Sc₃Cu₂AgSe₆ (P-31m) by r2SCAN → mh* (harmonic average over directions) 0.298 m_e, Voigt–Reuss–Hill shear modulus 23.28 GPa, polycrystalline Young's modulus (Hill) 63.37 GPa, Voigt-Reuss-Hill Poisson ratio ν_VRH 0.361, longitudinal sound speed in the polycrystalline material 4.302 km s⁻¹, shear sound speed (polycrystalline) 2.006 km s⁻¹
Mg₂NbN₃ (C2/c) by MS1 → mh* (harmonic average over directions) 0.638 m_e
AgP₂BiSe₆ (R-3) by r2SCAN+rVV10 → mh* (harmonic average over directions) 1.490 m_e
InPbClI2 (Cmcm), sheet, 1 layer by r2SCAN+rVV10 → mh* (harmonic average over directions) 0.679 m_e
CaMnCl₆ (C2), atomically thin sheet, 2L by r2SCAN (remark: doubtful) → mh* (harmonic average over directions) 8.295 m_e
Li6AsPS2Se6 (Cm) by EV93 → mh* (harmonic average over directions) 1.301 m_e
ordered SrPb₂Te₀.₅Se₂.₅ (C2) by PBEsol → mh* (harmonic average over directions) 0.209 m_e, energy of mixing ΔE_mix (reference states: SrPb₂Te₃ and SrPb₂Se₃, both in space group Immm) 8.798 meV atom⁻¹
RbLiPbCl₆ (P312) by LDA (remark: doubtful) → mh* (harmonic average over directions) 7.583 m_e
In2GaP2As (Cm) by SCAN+rVV10 → mh* (harmonic average over directions) 0.124 m_e
Cd₅OS₄ (I-4m2) by PBEsol → mh* (harmonic average over directions) 0.244 m_e, Voigt–Reuss–Hill shear modulus 16.53 GPa, polycrystalline Young's modulus (Hill) 45.86 GPa, C11 101.7 GPa, C12 48.41 GPa
YGe₂NbO₆ (Amm2) by LDA → mh* (harmonic average over directions) 1.024 m_e
ordered Al₀.₅Ga₁.₅Se₃ (Cm) by PBEsol → mh* (harmonic average over directions) 0.415 m_e, energy of mixing ΔE_mix (reference states: Ga₂Se₃ and Al₂Se₃, both in space group I41md) 1.201 meV atom⁻¹
Sb2OSSe (C2/m) by LDA → mh* (harmonic average over directions) 0.761 m_e
YAgS₂ (C2) by r2SCAN → mh* (harmonic average over directions) 0.637 m_e
ordered Ru₂Si₁.₅Ge₁.₅ (C222) by r2SCAN → mh* (harmonic average over directions) 0.296 m_e, energy of mixing ΔE_mix (reference states: Ru₂Ge₃ and Ru₂Si₃, both in space group P-4c2) 23.94 meV atom⁻¹
AlInGa₄SeS₅ (Cm) by r2SCAN+D3(BJ) → mh* (harmonic average over directions) 0.458 m_e, energy of mixing ΔE_mix (reference states: In₂Ga₄SeS₅ and Al₂Ga₄SeS₅, both in space group Cm) -0.988 meV atom⁻¹